r2SCAN predicts that Sc2Mg3Tl3 (space group P4/mmm) has a bulk modulus B of 53 GPa.
r2SCAN predicts that the (111) surface of Ca6MoO8 (space group Fm-3m) has a surface energy of 1.3 J m⁻².
r2SCAN+rVV10, without spin-orbit coupling, averaged at 300 K, over all directions gives Ag2SiTe2Se (space group #36) a ⟨mh*⟩ of 0.68 m_e.
r2SCANh predicts that AgSbSe3 (space group C2/m) has a net magnetization of 0.0 Bohr magnetons per atom.
r2SCAN predicts that HfIrZn (space group #63) has a formation energy from the elements of -0.8 eV per atom.
r2SCAN+rVV10 predicts that the (100) Er2SnTe surface (space group #141) has a work function φ of 4.0 eV.
r2SCAN predicts that Sc2NiAl8 (space group P4/mmm) has a formation energy from the elements of -0.5 eV per atom.
HSE06 predicts that Pm2TlTe (space group #63) (remark: 4f levels left out) has a calculated energy band gap of 0.0 eV.